Crystal, Symmetry, Theory, Result
cubic LiYPt2, Fm-3m, GGA-PBEsol, crystal density 11.60 g/cm³; N(EF) 0.30 per eV per atom
tetragonal LaAu2Si2, I4/mmm, r²SCAN, crystal density 9.98 g/cm³; energy above the convex hull of competing phases -33 meV per atom; cohesive energy per atom 4.72 eV atom⁻¹; N(EF) 0.26 per eV per atom
rhombohedral KSrF3, R3c, r²SCAN, crystal density 3.14 g/cm³; energy above the convex hull of competing phases 68 meV per atom; cohesive energy per atom 4.70 eV atom⁻¹
monoclinic K2Li2SiSe4, P2/c, r²SCAN, crystal density 3.15 g/cm³; energy above the convex hull of competing phases -18 meV per atom; cohesive energy per atom 3.44 eV atom⁻¹
tetragonal PbBiPo, P4/nmm, r²SCAN, crystal density 9.73 g/cm³; energy above the convex hull of competing phases 111 meV per atom; cohesive energy per atom 2.55 eV atom⁻¹; N(EF) 0.34 per eV per atom
orthorhombic Ti3NiB4, Pmmm, r²SCAN, crystal density 5.24 g/cm³; energy above the convex hull of competing phases 17 meV per atom; cohesive energy per atom 6.35 eV atom⁻¹; N(EF) 0.45 per eV per atom
trigonal Pt3Sn2Te2, P-3m1, r2SCAN+rVV10, crystal density 11.56 g/cm³; energy above the convex hull of competing phases 18 meV per atom; cohesive energy per atom 4.85 eV atom⁻¹; N(EF) 0.37 per eV per atom
Ta2O3BrCl3, C2/m, r2SCAN+D4, crystal density 4.78 g/cm³; energy above the convex hull of competing phases 11 meV per atom
trigonal Mg2GaBi2, P-3m1, GGA-PBEsol, crystal density 6.46 g/cm³; N(EF) 0.50 per eV per atom
monoclinic CsIn3Ga2Te8, C2/m, r2SCAN+rVV10, crystal density 5.76 g/cm³; energy above the convex hull of competing phases 23 meV per atom; cohesive energy per atom 3.01 eV atom⁻¹
AgInSe, P4/nmm, r2SCAN+rVV10, crystal density 6.85 g/cm³; energy above the convex hull of competing phases 244 meV per atom; cohesive energy per atom 3.03 eV atom⁻¹
Na2B2O3(OH)2, C2, r²SCAN, crystal density 2.29 g/cm³; energy above the convex hull of competing phases 48 meV per atom; cohesive energy per atom 5.07 eV atom⁻¹
orthorhombic CsAsO3, Pma2, r²SCAN, crystal density 4.06 g/cm³; energy above the convex hull of competing phases 46 meV per atom; cohesive energy per atom 4.04 eV atom⁻¹
monoclinic Ba2SrCrN3, P2_1/m, r2SCAN+rVV10, crystal density 4.97 g/cm³; energy above the convex hull of competing phases 12 meV per atom; cohesive energy per atom 4.50 eV atom⁻¹; N(EF) 0.13 per eV per atom
hexagonal BaCd3Ge2, P6/mmm, r²SCAN, crystal density 6.73 g/cm³; energy above the convex hull of competing phases 227 meV per atom; cohesive energy per atom 2.30 eV atom⁻¹; N(EF) 0.45 per eV per atom
Ca3Ga2Si3O12 garnet, -, r²SCAN, crystal density 4.14 g/cm³; energy above the convex hull of competing phases -17 meV per atom; cohesive energy per atom 6.00 eV atom⁻¹